HSE gives ordered Sn0.125Si0.375Ge0.5C (No. 42) an energy of mixing from SiGeC2 and SnGeC2 in the P-4m2 structure of 13.44 meV/atom.
r2SCAN+D3(BJ)-ATM gives SnSiGe2C4 (I212121) (remark: doubtful: it includes the strain energy of another functional's geometry) an energy of mixing from SiGeC2 and SnGeC2 in the P-4m2 structure of 6.432 meV/atom.